Relaxed structures from a DFT study of these cases:
- N on O's site with added H near the interface of amorphous HfO2 on amorphous In3GaZn2O8
- N on O's site near the interface of amorphous HfO2 on amorphous In3GaZn2O8

They can include metastable forms and reference structures, such as a clean host or a free molecule. Learned potentials proposed many of the starting structures, and made any amorphous part.

A periodic cell (Ga10HHf40In30NO159Zn20, charge +3, net moment 1 μB), relaxed in r2SCAN:
261
Lattice="11 0 0 0 11 0 0 0 26.6804" pbc="T T T"
O 4.332 5.801 0.349
In 1.702 9.233 0.254
O 5.063 10.933 0.484
Ga 0.806 4.062 0.734
O 3.452 8.271 0.752
In 9.609 1.809 0.934
O 10.469 5.369 0.925
Zn 4.992 1.748 1.064
O 0.407 7.747 1.135
O 7 5.336 1.42
Zn 6.901 7.402 1.429
O 7.385 9.641 1.488
O 8.852 7.337 1.672
In 9.589 9.378 1.782
O 0.55 2.594 1.92
O 0.668 10.181 1.906
In 1.838 0.922 1.958
Zn 5.705 4.063 2.03
O 1.921 5.036 1.963
In 4.832 9.485 1.973
In 3.615 6.521 2.128
Zn 7.185 0.41 2.251
In 8.842 5.214 2.341
O 3.521 2.104 2.419
Ga 0.696 6.41 2.41
O 9.212 0.385 2.457
O 6.362 2.229 2.459
O 9.107 3.164 2.806
O 5.368 7.597 2.779
O 3.089 10.387 2.954
Zn 2.995 3.779 3.221
O 4.597 4.968 3.385
O 2.064 7.281 3.366
O 5.735 10.678 3.561
O 10.493 5.829 3.682
In 1.506 9.213 3.692
Zn 4.202 0.847 3.826
Zn 7.609 2.452 3.897
O 10.25 9.071 3.922
In 10.948 3.37 3.98
O 0.64 1.257 4.288
O 7.906 5.569 4.29
In 9.903 0.116 4.472
In 5.792 6.465 4.575
In 9.22 7.342 4.613
O 1.837 3.872 4.749
O 7.952 0.648 4.876
O 7.26 8.013 4.94
In 6.584 9.866 5.289
O 3.485 1.289 5.522
O 7.006 3.069 5.667
O 9.762 3.582 5.723
O 3.872 6.873 5.696
O 1.832 9.336 5.785
Ga 8.082 4.588 5.877
In 2.619 5.223 6.086
In 1.52 1.036 6.198
O 6.314 5.462 6.377
O 4.742 9.64 6.449
O 10.583 0.004 6.542
O 9.946 7.764 6.538
Ga 3.32 8.427 6.512
In 7.644 1.37 6.821
Zn 5.431 3.554 6.813
Ga 4.258 0.371 6.917
Zn 0.233 9.138 6.921
O 7.442 10.297 7.175
O 0.986 5.469 7.332
O 5.604 1.478 7.415
O 3.759 4.199 7.469
In 10.662 3.898 7.632
O 8.775 5.154 7.618
O 0.801 2.153 7.926
O 2.745 0.298 7.952
Zn 6.197 6.3 8.003
Ga 9.242 6.932 7.959
O 8.839 2.183 8.272
O 2.8 8.031 8.263
In 10.3 0.599 8.578
O 7.628 7.465 8.718
O 6.165 3.753 8.77
Zn 1.512 6.609 8.781
O 0.422 9.682 8.875
In 7.107 9.517 9.029
Zn 5.732 1.805 9.346
Zn 2.145 1.912 9.334
O 10.582 7.043 9.316
In 8.085 3.884 9.415
In 4.215 4.432 9.538
In 2.463 9.832 9.489
O 5.367 6.31 9.719
O 9.032 10.089 9.664
O 10.137 4.245 9.803
O 3.989 2.376 9.915
O 6.586 0.294 10.164
O 2.636 5.73 10.176
Ga 10.347 8.844 10.229
O 4.426 9.455 10.245
O 10.326 1.244 10.56
In 3.845 7.449 10.67
O 2.213 0.454 10.786
Ga 9.91 5.945 10.805
O 1.966 8.31 11.039
O 7.142 2.817 11.109
O 1.612 3.044 11.113
In 6.974 6.947 11.123
O 6.838 8.955 11.141
O 8.124 5.262 11.156
In 8.513 0.412 11.284
O 9.208 7.65 11.275
Ga 5.536 10.264 11.494
In 10.59 3.05 11.671
Zn 0.671 0.361 11.899
H 5.976 1.804 11.883
In 3.37 1.974 11.931
N 8.162 2.476 11.936
O 4.012 4.104 12.048
O 10.73 9.632 11.979
In 2.031 4.881 12.077
O 10.894 5.265 12.192
O 5.424 1.147 12.368
O 5.119 6.845 12.4
Zn 8.142 4.265 12.975
In 1.219 8.348 12.952
In 9.01 8.709 13.103
O 7.957 10.559 13.087
O 10.714 1.495 13.17
Ga 4.943 5.154 13.213
O 5.128 9.912 13.384
O 2.125 6.459 13.511
O 2.563 0.98 13.562
O 6.415 4.232 13.739
O 7.563 7.446 13.845
O 1.183 3.847 13.909
Zn 5.761 8.081 13.896
O 10.562 7.551 13.967
Hf 6.354 0.414 14.34
O 9.308 4.598 14.417
Hf 0.108 5.62 14.444
Zn 3.371 10.391 14.383
Hf 1.153 2.01 14.74
O 2.272 8.783 14.699
Zn 9.759 0.692 14.804
O 4.311 5.326 14.955
O 5.238 1.966 15.1
O 0.457 10.891 15.338
Hf 3.1 6.964 15.414
O 8.033 0.419 15.467
Zn 8.273 6.716 15.503
O 4.872 8.008 15.595
O 10.422 2.39 15.727
Hf 5.833 3.936 15.749
O 1.527 5.801 15.995
O 5.668 10.67 16.044
O 2.458 2.438 16.218
O 7.509 2.834 16.349
O 10.021 5.987 16.263
O 3.038 10.799 16.29
O 6.971 5.466 16.369
Hf 9.278 3.908 16.453
Hf 1.339 9.742 16.714
Hf 4.295 1.265 16.84
O 7.654 7.979 16.962
Hf 5.796 8.91 17.181
O 4.683 3.449 17.32
O 2.484 7.863 17.287
Hf 7.817 1.003 17.397
O 10.791 8.317 17.386
O 0.11 4.119 17.63
Hf 0.626 6.449 17.74
O 9.491 10.727 17.675
Hf 1.991 3.356 17.929
O 8.62 4.664 18.225
O 5.925 1.284 18.255
O 9.233 2.114 18.295
Hf 7.079 6.023 18.349
Hf 9.02 8.84 18.318
O 5.284 7.366 18.374
O 4.485 9.886 18.501
O 7.2 10.053 18.455
O 1.285 10.687 18.486
O 3.357 1.917 18.665
O 2.182 5.186 18.769
O 0.895 2.147 19.142
Hf 10.486 0.573 19.268
Hf 5.234 3.017 19.439
O 5.983 4.831 19.359
Hf 3.598 8.143 19.381
Hf 10.047 3.696 19.476
O 10.665 5.875 19.535
O 8.336 7.217 19.464
O 1.474 7.708 19.725
O 10.007 9.492 19.991
Hf 5.881 10.686 20.017
Hf 2.504 0.684 20.093
O 6.835 2.431 20.461
O 4.52 1.035 20.707
O 9.823 1.948 20.73
O 8.7 4.526 20.749
Hf 1.523 5.778 20.685
O 3.616 6.594 20.694
O 2.712 9.702 20.722
O 5.078 9.024 20.885
O 0.643 0.183 21.02
O 0.484 3.994 21.063
O 4.305 3.685 21.156
Hf 9.28 6.371 21.155
Hf 0.697 9.073 21.195
O 7.334 10.651 21.343
O 2.306 1.926 21.723
O 0.098 6.976 21.898
Hf 7.472 3.469 21.974
Hf 0.319 2.139 22.099
O 7.992 7.626 22.074
Hf 4.398 5.481 22.245
O 6.413 5.193 22.391
O 2.26 5.615 22.57
Hf 3.9 9.109 22.577
Hf 8.202 9.535 22.647
Hf 4.151 2.142 22.664
O 1.958 8.543 22.815
O 10.217 9.394 22.789
O 4.186 0.009 23.101
O 8.862 5.409 23.104
O 6.197 2.338 23.241
O 8.907 2.62 23.25
O 4.823 7.364 23.277
O 0.611 0.659 23.734
O 4.057 4.033 23.663
O 0.444 3.242 23.827
Hf 7.236 6.604 23.791
Hf 1.343 6.857 23.844
O 8.622 10.916 24.238
O 7.27 8.664 24.258
Hf 9.725 4.191 24.522
O 3.234 1.82 24.581
Hf 7.548 1.682 24.651
Hf 10.505 10.236 24.687
O 3.702 9.169 24.849
O 6.121 0.202 24.917
O 10.918 5.899 24.925
O 5.736 5.787 24.998
O 2.8 6.279 25.071
Hf 4.112 0.08 25.237
O 0.568 8.485 25.245
Hf 1.179 1.881 25.275
O 8.031 3.492 25.47
O 8.367 6.275 25.524
Hf 3.844 4.353 25.633
Hf 4.482 7.386 25.604
Hf 7.261 9.887 26.075
O 10.846 0.549 26.207
O 10.583 3.107 26.195
O 9.272 9.133 26.232
O 2.158 3.505 26.284
Zn 6.872 4.796 26.257
Hf 10.02 7.095 26.366
O 2.382 0.292 26.516
O 7.921 0.945 26.624
O 6.041 8.276 26.553
O 5.233 3.312 26.671

A periodic cell (Ga10HHf40In30NO159Zn20, charge +3, net moment 1 μB), relaxed in r2SCAN:
261
Lattice="11 0 0 0 11 0 0 0 26.6804" pbc="T T T"
O 4.352 5.725 0.34
In 1.717 9.235 0.26
O 5.057 10.987 0.516
Ga 0.835 4.061 0.731
O 3.465 8.248 0.744
In 9.631 1.81 0.921
O 10.504 5.376 0.903
Zn 5.031 1.853 1.052
O 0.4 7.768 1.143
O 6.989 5.291 1.43
Zn 6.908 7.385 1.422
O 7.399 9.63 1.486
O 8.852 7.331 1.674
In 9.62 9.379 1.771
O 0.578 2.599 1.915
O 0.703 10.194 1.919
In 1.877 0.936 1.96
O 1.943 5.038 1.968
In 4.861 9.492 1.964
In 3.645 6.502 2.107
Zn 7.194 0.404 2.235
In 8.871 5.225 2.309
O 9.224 0.389 2.438
O 3.558 2.14 2.426
Zn 5.859 4.108 2.396
Ga 0.725 6.424 2.405
O 6.388 2.26 2.467
O 9.143 3.179 2.779
O 5.38 7.594 2.774
O 3.121 10.39 2.953
Zn 2.994 3.788 3.26
O 2.101 7.286 3.354
O 4.582 5.009 3.494
O 5.77 10.691 3.572
O 10.51 5.835 3.657
In 1.553 9.215 3.717
Zn 4.23 0.849 3.824
Zn 7.698 2.434 3.882
O 10.282 9.087 3.906
In 10.973 3.406 3.975
O 0.66 1.302 4.275
O 7.898 5.608 4.253
In 9.94 0.136 4.444
In 5.777 6.558 4.634
In 9.219 7.363 4.559
O 1.839 3.934 4.783
O 7.993 0.682 4.855
O 7.276 8.065 4.949
In 6.639 9.929 5.336
O 3.445 1.26 5.498
O 7.04 3.117 5.604
O 9.798 3.666 5.713
O 3.879 6.929 5.777
O 1.855 9.3 5.827
Ga 8.099 4.635 5.851
In 2.603 5.289 6.132
In 1.5 1.087 6.213
O 6.325 5.485 6.374
O 10.584 0.054 6.514
O 10.001 7.729 6.46
O 4.799 9.663 6.49
Ga 3.358 8.479 6.604
In 7.668 1.445 6.791
Zn 5.452 3.583 6.763
Ga 4.236 0.382 6.908
Zn 0.182 9.181 6.865
O 7.58 10.383 7.192
O 5.602 1.512 7.266
O 3.781 4.217 7.432
O 1.054 5.55 7.48
In 10.676 3.979 7.64
O 8.751 5.178 7.608
O 0.791 2.211 7.899
Ga 9.221 6.974 7.886
O 2.738 0.277 7.962
Zn 6.299 6.342 8.004
O 8.882 2.232 8.23
O 2.967 8.117 8.431
In 10.241 0.623 8.593
O 7.645 7.6 8.571
O 6.186 3.649 8.737
O 0.315 9.735 8.799
Zn 1.474 6.74 8.966
In 7.155 9.594 9.047
Zn 5.631 1.763 9.227
Zn 2.102 1.985 9.306
O 10.445 7.04 9.292
In 8.077 3.867 9.418
In 4.25 4.466 9.475
In 2.326 9.857 9.548
O 5.519 6.174 9.735
O 10.128 4.271 9.802
O 5.89 0.032 9.915
O 3.944 2.455 9.856
O 8.99 10.161 9.906
O 2.764 5.876 10.232
Ga 10.409 8.833 10.294
O 10.492 1.315 10.537
In 4.117 7.487 10.545
O 2.203 0.56 10.723
Ga 9.878 5.974 10.796
O 1.192 8.219 10.807
O 6.201 8.688 10.8
O 7.315 2.536 10.992
O 1.653 3.144 11.093
O 8.127 5.216 11.187
O 3.643 9.359 11.199
O 9.142 7.701 11.348
In 7.043 6.934 11.384
Ga 5.3 10.21 11.508
In 10.653 3.115 11.635
In 9.023 0.385 11.7
H 6.03 1.653 11.775
In 3.417 2.031 11.878
N 8.217 2.386 11.982
In 2.076 4.957 12.047
Zn 0.876 0.409 12.063
O 4.018 4.089 12.087
O 10.908 5.319 12.174
O 10.628 9.833 12.196
O 5.418 1.119 12.332
O 5.127 6.79 12.469
In 1.245 8.346 12.866
Zn 8.158 4.143 12.973
O 7.739 10.353 12.955
O 10.646 1.514 13.169
Ga 4.952 5.114 13.246
In 9.05 8.693 13.242
O 2.491 0.973 13.461
O 2.147 6.486 13.488
O 5.121 9.926 13.489
O 6.429 4.18 13.741
O 7.528 7.386 13.773
O 1.183 3.866 13.878
Zn 5.718 8.078 13.913
O 10.617 7.56 13.989
Hf 6.355 0.407 14.301
Zn 3.337 10.401 14.336
O 9.293 4.604 14.411
Hf 0.102 5.619 14.429
O 2.266 8.78 14.643
Hf 1.173 2.058 14.729
Zn 9.856 0.673 14.965
O 4.314 5.307 14.985
O 5.187 1.94 15.077
O 0.554 10.926 15.345
O 8.084 0.393 15.352
Hf 3.097 6.963 15.393
Zn 8.233 6.655 15.475
O 4.865 8.012 15.617
O 10.464 2.413 15.739
Hf 5.825 3.895 15.742
O 1.522 5.799 15.971
O 5.805 10.731 16.118
O 2.468 2.433 16.202
O 7.509 2.782 16.301
O 10.007 5.974 16.255
O 3.104 10.762 16.261
O 6.965 5.428 16.369
Hf 9.262 3.901 16.452
Hf 1.386 9.721 16.715
Hf 4.326 1.236 16.856
O 7.66 7.976 16.908
Hf 5.804 8.912 17.183
Hf 7.794 0.941 17.334
O 4.712 3.411 17.329
O 2.494 7.863 17.258
O 10.81 8.308 17.36
O 0.097 4.112 17.626
O 9.492 10.703 17.609
Hf 0.622 6.432 17.725
Hf 1.978 3.335 17.923
O 8.601 4.635 18.217
O 5.947 1.269 18.285
O 9.196 2.072 18.275
Hf 7.062 6.009 18.348
Hf 9.03 8.814 18.287
O 5.309 7.37 18.386
O 4.492 9.891 18.494
O 7.221 10.024 18.468
O 1.295 10.675 18.467
O 3.35 1.9 18.656
O 2.175 5.168 18.747
O 0.875 2.125 19.116
Hf 10.469 0.555 19.243
Hf 5.239 3.004 19.449
O 5.978 4.826 19.369
O 8.334 7.204 19.441
Hf 3.61 8.143 19.395
Hf 10.027 3.672 19.467
O 10.657 5.868 19.518
O 1.482 7.7 19.709
O 10.012 9.487 19.949
Hf 5.892 10.685 20.021
Hf 2.498 0.672 20.085
O 6.828 2.429 20.487
O 4.515 1.025 20.702
O 9.815 1.931 20.714
O 8.693 4.515 20.74
Hf 1.516 5.767 20.67
O 3.619 6.574 20.666
O 2.707 9.695 20.717
O 5.068 9.019 20.884
O 0.631 0.171 20.997
O 0.478 3.98 21.039
O 4.286 3.678 21.139
Hf 9.273 6.362 21.146
Hf 0.691 9.064 21.184
O 7.33 10.642 21.354
O 2.295 1.913 21.707
O 0.093 6.977 21.874
Hf 7.474 3.467 21.994
Hf 0.312 2.125 22.091
O 7.998 7.617 22.077
Hf 4.399 5.479 22.226
O 6.41 5.189 22.395
O 2.256 5.626 22.551
Hf 3.896 9.115 22.591
Hf 4.146 2.134 22.652
Hf 8.19 9.527 22.664
O 1.951 8.554 22.812
O 10.206 9.393 22.777
O 4.198 0.011 23.103
O 8.865 5.387 23.093
O 6.184 2.338 23.247
O 8.891 2.609 23.272
O 4.797 7.358 23.275
O 4.031 4.034 23.625
O 0.6 0.653 23.718
O 0.44 3.234 23.812
Hf 7.256 6.583 23.809
Hf 1.352 6.86 23.839
O 7.269 8.64 24.269
O 8.611 10.912 24.255
O 3.208 1.809 24.549
Hf 9.726 4.188 24.531
Hf 7.517 1.694 24.683
Hf 10.502 10.232 24.681
O 6.127 0.173 24.924
O 10.927 5.896 24.906
O 3.725 9.178 24.858
O 5.751 5.782 24.997
O 2.798 6.288 25.069
O 0.575 8.483 25.244
Hf 4.122 0.096 25.253
Hf 1.179 1.874 25.262
O 8.055 3.494 25.499
O 8.391 6.268 25.521
Hf 3.86 4.304 25.597
Hf 4.484 7.367 25.596
Hf 7.274 9.874 26.077
O 10.847 0.542 26.197
O 10.606 3.107 26.192
O 9.283 9.127 26.231
O 2.179 3.48 26.287
Zn 6.769 4.682 26.294
O 5.297 3.14 26.351
Hf 10.037 7.089 26.351
O 2.385 0.294 26.514
O 7.918 0.942 26.646
O 6.034 8.274 26.566

A periodic cell (Ga10HHf40In30NO159Zn20, charge +3, net moment 1 μB), relaxed in r2SCAN:
261
Lattice="11 0 0 0 11 0 0 0 26.6804" pbc="T T T"
O 4.349 5.711 0.346
In 1.706 9.218 0.251
O 5.053 10.981 0.509
Ga 0.828 4.051 0.738
O 3.451 8.235 0.744
In 9.627 1.801 0.932
O 10.499 5.368 0.93
Zn 5.033 1.848 1.04
O 0.392 7.759 1.151
O 6.984 5.283 1.444
Zn 6.901 7.374 1.419
O 7.394 9.615 1.485
O 8.844 7.314 1.664
In 9.597 9.367 1.78
In 1.878 0.92 1.924
O 0.575 2.584 1.928
In 4.851 9.478 1.944
O 0.682 10.19 1.906
O 1.935 5.031 1.971
In 3.634 6.494 2.108
Zn 7.187 0.411 2.181
In 8.863 5.213 2.328
O 3.554 2.124 2.4
Zn 5.85 4.094 2.392
Ga 0.708 6.411 2.412
O 9.21 0.381 2.461
O 6.375 2.251 2.485
O 9.126 3.162 2.797
O 5.372 7.584 2.774
O 3.111 10.386 2.937
Zn 2.981 3.767 3.223
O 2.086 7.278 3.357
O 4.569 4.989 3.492
O 5.763 10.689 3.536
O 10.501 5.83 3.683
In 1.528 9.213 3.678
Zn 4.222 0.845 3.807
Zn 7.684 2.395 3.91
O 10.26 9.059 3.911
In 10.958 3.361 3.981
O 0.644 1.26 4.297
O 7.895 5.573 4.274
In 9.925 0.098 4.47
In 5.781 6.524 4.618
In 9.225 7.338 4.611
O 1.838 3.872 4.759
O 7.981 0.646 4.896
O 7.274 8.032 4.95
In 6.595 9.89 5.278
O 3.495 1.291 5.503
O 7.009 3.069 5.651
O 9.759 3.585 5.714
O 3.873 6.896 5.716
O 1.833 9.349 5.776
Ga 8.08 4.592 5.865
In 2.628 5.234 6.079
In 1.53 1.038 6.196
O 6.324 5.471 6.38
O 4.748 9.655 6.434
O 10.589 0.004 6.544
O 9.952 7.767 6.534
Ga 3.319 8.452 6.518
In 7.646 1.381 6.832
Zn 5.436 3.562 6.805
Ga 4.266 0.385 6.907
Zn 0.239 9.141 6.921
O 7.433 10.309 7.178
O 0.993 5.475 7.326
O 5.605 1.496 7.414
O 3.766 4.212 7.465
In 10.666 3.905 7.623
O 8.781 5.159 7.608
O 2.754 0.305 7.944
O 0.805 2.16 7.921
Zn 6.21 6.291 8.018
Ga 9.247 6.937 7.955
O 8.848 2.194 8.273
O 2.796 8.047 8.264
In 10.306 0.605 8.576
O 7.636 7.469 8.717
O 6.171 3.768 8.764
Zn 1.514 6.616 8.776
O 0.426 9.689 8.876
In 7.109 9.519 9.029
Zn 5.735 1.816 9.348
Zn 2.147 1.925 9.332
O 10.585 7.051 9.315
In 8.089 3.893 9.413
In 4.216 4.442 9.535
In 2.466 9.844 9.491
O 5.371 6.316 9.728
O 9.034 10.096 9.662
O 10.14 4.254 9.799
O 3.991 2.387 9.914
O 6.588 0.301 10.162
O 2.638 5.74 10.174
Ga 10.348 8.851 10.228
O 4.428 9.463 10.243
O 10.331 1.251 10.557
In 3.847 7.458 10.672
O 2.213 0.466 10.782
Ga 9.911 5.953 10.803
O 1.971 8.321 11.043
O 7.131 2.829 11.104
O 1.614 3.054 11.109
In 6.975 6.952 11.139
O 6.837 8.96 11.139
O 8.126 5.268 11.156
In 8.516 0.421 11.281
O 9.21 7.658 11.275
Ga 5.538 10.272 11.492
In 10.593 3.058 11.667
Zn 0.673 0.368 11.9
H 5.972 1.813 11.884
In 3.369 1.983 11.931
N 8.156 2.484 11.926
O 4.01 4.111 12.05
O 10.731 9.64 11.979
In 2.031 4.89 12.075
O 10.894 5.272 12.19
O 5.421 1.154 12.365
O 5.114 6.852 12.405
Zn 8.14 4.263 12.973
In 1.217 8.354 12.953
In 9.01 8.718 13.102
O 7.955 10.567 13.083
O 10.707 1.503 13.167
Ga 4.939 5.16 13.215
O 5.125 9.918 13.381
O 2.123 6.464 13.511
O 2.555 0.984 13.558
O 6.413 4.238 13.737
O 7.56 7.452 13.837
O 1.178 3.851 13.906
Zn 5.756 8.089 13.897
O 10.559 7.557 13.966
Hf 6.349 0.418 14.339
O 9.304 4.601 14.414
Hf 0.103 5.625 14.443
Zn 3.366 10.397 14.382
Hf 1.146 2.016 14.739
O 2.268 8.787 14.701
Zn 9.752 0.697 14.802
O 4.308 5.329 14.957
O 5.232 1.97 15.095
O 0.45 10.895 15.333
Hf 3.095 6.967 15.416
O 8.027 0.419 15.466
Zn 8.265 6.721 15.498
O 4.867 8.011 15.595
O 10.415 2.393 15.726
Hf 5.83 3.939 15.747
O 1.52 5.805 15.994
O 5.66 10.673 16.041
O 2.45 2.446 16.216
O 7.504 2.834 16.347
O 10.013 5.99 16.261
O 3.03 10.805 16.289
O 6.97 5.467 16.367
Hf 9.271 3.913 16.452
Hf 1.331 9.745 16.71
Hf 4.289 1.27 16.837
O 7.649 7.981 16.96
Hf 5.79 8.913 17.182
O 4.683 3.45 17.318
O 2.478 7.867 17.287
Hf 7.811 1.003 17.397
O 10.784 8.319 17.384
O 0.099 4.12 17.63
Hf 0.617 6.451 17.739
O 9.484 10.728 17.675
Hf 1.979 3.356 17.931
O 5.918 1.282 18.25
O 8.612 4.665 18.225
O 9.222 2.113 18.303
Hf 7.072 6.026 18.349
Hf 9.015 8.841 18.318
O 5.279 7.368 18.372
O 4.479 9.887 18.502
O 7.194 10.054 18.456
O 1.276 10.689 18.482
O 3.349 1.917 18.66
O 2.171 5.188 18.765
O 0.882 2.146 19.142
Hf 10.475 0.573 19.271
Hf 5.232 3.016 19.433
O 5.98 4.831 19.361
Hf 3.587 8.145 19.379
Hf 10.036 3.697 19.479
O 10.654 5.876 19.535
O 8.326 7.219 19.467
O 1.464 7.709 19.724
O 10.003 9.493 19.987
Hf 5.876 10.683 20.021
Hf 2.495 0.678 20.083
O 6.827 2.418 20.461
O 4.51 1.029 20.702
O 9.812 1.951 20.741
Hf 1.513 5.78 20.683
O 3.611 6.59 20.678
O 2.702 9.7 20.722
O 8.689 4.524 20.753
O 5.068 9.021 20.889
O 0.634 0.182 21.018
O 4.295 3.68 21.137
O 0.478 3.996 21.061
Hf 9.269 6.371 21.159
Hf 0.688 9.072 21.198
O 7.324 10.64 21.35
O 2.298 1.923 21.71
O 0.089 6.981 21.896
Hf 7.469 3.452 21.978
Hf 0.319 2.138 22.097
O 7.987 7.622 22.089
Hf 4.4 5.479 22.222
O 6.412 5.179 22.398
Hf 4.143 2.133 22.649
O 2.259 5.628 22.562
Hf 3.893 9.108 22.585
Hf 8.181 9.533 22.668
O 1.949 8.552 22.822
O 10.196 9.398 22.792
O 4.19 0.006 23.102
O 8.868 5.4 23.107
O 6.181 2.332 23.243
O 8.871 2.618 23.286
O 4.801 7.352 23.28
O 4.029 4.033 23.624
O 0.593 0.654 23.727
O 0.43 3.237 23.826
Hf 7.249 6.579 23.809
Hf 1.342 6.856 23.845
O 7.263 8.639 24.278
O 8.599 10.917 24.269
Hf 9.713 4.19 24.541
O 3.204 1.81 24.552
Hf 7.503 1.701 24.691
Hf 10.491 10.235 24.689
O 6.12 0.173 24.924
O 10.924 5.891 24.927
O 3.723 9.17 24.86
O 5.745 5.774 25.001
O 2.791 6.282 25.078
Hf 4.116 0.091 25.244
O 0.563 8.481 25.247
Hf 1.171 1.876 25.265
O 8.055 3.487 25.526
O 8.38 6.257 25.532
Hf 3.857 4.294 25.597
Hf 4.476 7.357 25.59
Hf 7.264 9.865 26.073
O 10.838 0.547 26.207
O 10.602 3.107 26.205
O 9.275 9.123 26.235
O 5.304 3.131 26.341
O 2.18 3.468 26.302
Zn 6.77 4.689 26.3
Hf 10.023 7.084 26.363
O 2.376 0.278 26.505
O 6.018 8.271 26.572
O 7.901 0.936 26.67
